compound; symmetry; system; functional; remark; theoretical band gap [eV]; observed
tetragonal tungsten ruthenium silicide (WRu2Si); P4/mmm, #123; (110) surface plane, 4.0 Å film; PBEsol; -; 0.0; -
orthorhombic strontium gallium phosphide (SrGaP); Pnma, #62; (110) surface plane, 7.7 Å film; PBEsol+D3; -; 0.0; -
Hf3ZrC2N2; R3m; -; HISS; -; 0.0; -
monoclinic Al1 Ga2 P2 Sb1; Cm, #8; (010) surface plane, 4.0 Å film; N12-SX; -; 2.5; -
tetragonal calcium rhodium gallium silicide (CaRh2GaSi); I4mm, #107; -; HSE06; -; 0.0; -
hexagonal SrRh2 intermetallic; P6_3/mmc, #194; (10-10) surface plane, 4.7 Å film; HSE06; -; 0.0; bulk SrRh2 (C15, Fd-3m): band gap 0 eV (a metal, no gap)
tetragonal BaMgAg intermetallic; I4/mmm, #139; (100) surface plane, 4.7 Å film; PBEsol; -; 0.0; -
monoclinic potassium lead tin selenide (K2PbSn2Se4); C2/m, #12; -; HISS+SOC; -; 1.2; -
Mg3Ir2PdIn3; P-62m; (10-10) surface, 6.6 Å film; HSE06; -; 0.0; -
hexagonal Al1 C1 O1 Y1; P6_3mc, #186; -; BEEF-vdW; -; 1.5; -
trigonal ordered Ga0.5Al0.5P0.75As0.25; P3m1, #156; (11-20) surface plane, 3.9 Å film; HSE06; -; 2.8; -
CdHg2Se2Te; Cmc21; (100) surface, 19.8 Å film; HSE06; -; 1.1; -
trigonal IrRhPd intermetallic; P-3m1, #164; (10-10) surface plane, 7.0 Å film; BEEF-vdW; -; 0.0; -
TaSi; P213; (001) surface, 10.0 Å film; HSE06; -; 0.0; -
monoclinic ordered CaMg5Al0.5InGa0.5; C2, #5; -; AM05; -; 0.0; -
TaAu2Cu; -; (110) film, about 8 Å thick, with Ag for the outermost Au; TM; -; 0.0; -
monoclinic Sr3Pd2Sn3 intermetallic; C2/m, #12; (010) surface plane, 11.7 Å film; HSE12s; -; 0.0; -
Fr4RbBr5; Immm; (001) surface, 12.8 Å film; optPBE-vdW; -; 3.1; -
tetragonal barium calcium antimonide (BaCaSb); P4/nmm, #129; -; HSE06; -; 0.0; -
tetragonal TaRu2In intermetallic; P4/mmm, #123; (110) surface plane, 4.5 Å film; HSEsol; -; 0.0; -
monoclinic C2 Cr1 Fe1 Na6 O14 Si2; Pm, #6; -; HISS; not the ground state; 4.8; -
Mg2YPd4Al; R-3m; -; HISS; -; 0.0; -
tetragonal WPtAu intermetallic; P4/nmm, #129; (101) surface plane, 8.1 Å film; vdW-DF-cx; -; 0.0; -
IrCo; P-3m1; (10-11) surface, 4.4 Å film; HISS; -; 0.0; -